Calculated properties

## aluminum vanadium telluride (AlVTe₄) (P-6m2, No. 187)
r2SCAN results
density of states within about 0.2 eV of the Fermi energy: 0.417 states/eV per atom
spin polarization ratio near the Fermi energy: 10.71 %
largest local spin magnetic moment μ_spin: 1.326 μ_B

## germanium (Ia-3, No. 206)
WC results
density of states within about 0.2 eV of the Fermi energy: 0.207 states/eV per atom

## HgGeSbBi (R3m, No. 160)
PBE results
density of states within about 0.2 eV of the Fermi energy: 0.455 states/eV per atom
Fermi velocity averaged over the Fermi surface: 4.301 10⁵ m/s

## BiI (F-43m)
vdW-DF-cx results
density of states within about 0.2 eV of the Fermi energy: 1.206 states/eV per atom
Fermi velocity averaged over the Fermi surface: 3.606 10⁵ m/s

## face-centered cubic palladium, -1% biaxial strain in the (001) plane
LDA results
density of states within about 0.2 eV of the Fermi energy: 2.101 states/eV per atom
Fermi velocity averaged over the Fermi surface: 3.017 10⁵ m/s

## Cu (Fm-3m)
PW91 results
density of states within about 0.2 eV of the Fermi energy: 0.293 states/eV per atom
Fermi velocity averaged over the Fermi surface: 11.24 10⁵ m/s

## SnSi₃C₂Ge₂ (P3m1, No. 156)
PBEsol+D3 results
density of states within about 0.2 eV of the Fermi energy: 0.157 states/eV per atom

## iron gallium phosphide (Fe₂GaP) (P2₁, No. 4)
PBE results
density of states within about 0.2 eV of the Fermi energy: 0.818 states/eV per atom
spin polarization ratio near the Fermi energy: -62.65 %
largest local spin magnetic moment μ_spin: 1.021 μ_B

## GdNi₅ intermetallic (P6/mmm, No. 191), +3% uniaxial strain along [11-20]
PBEsol results
density of states within about 0.2 eV of the Fermi energy: 1.135 states/eV per atom
spin polarization ratio near the Fermi energy: -12.07 %
largest local spin magnetic moment μ_spin: 6.869 μ_B
E(ε) − E(0): 6.581 meV atom⁻¹
longitudinal stress in uniaxial tension (+) or compression (−): 5.154 GPa

## Ta2MoN3 (P-6)
PBEsol results
density of states within about 0.2 eV of the Fermi energy: 0.422 states/eV per atom

## TiReGe (P-62m), +2% uniaxial strain along [11-20]
rSCAN results
remark: doubtful: the k-mesh, or the interpolation on it, may be too coarse
density of states within about 0.2 eV of the Fermi energy: 0.215 states/eV per atom

## zirconium tantalum niobium nitride (Zr₂TaNbN₄) (Pmm2, No. 25), +2% biaxial strain in the (001) plane
PBEsol results
density of states within about 0.2 eV of the Fermi energy: 0.328 states/eV per atom
E(ε) − E(0): 16.37 meV atom⁻¹
mean in-plane stress (negative in compression): 11.88 GPa

## Hf2Mo2CN (Cmmm), on the lattice of Ti2Mo2CN
rSCAN results
density of states within about 0.2 eV of the Fermi energy: 0.559 states/eV per atom

## In₄NP₂Sb (P-4m2, No. 115)
LAK results
remark: doubtful
density of states within about 0.2 eV of the Fermi energy: 0.017 states/eV per atom

## ZrSeTe (P3m1, No. 156), on the lattice of PtSeTe
vdW-DF-C09 results
remark: doubtful: the average over energy may be far from the value at the Fermi level itself, and can even change the other way
density of states within about 0.2 eV of the Fermi energy: 0.296 states/eV per atom

## HfZrN2 (P-6m2), -2.25% uniaxial strain along [1-100]
optB88-vdW results
density of states within about 0.2 eV of the Fermi energy: 0.261 states/eV per atom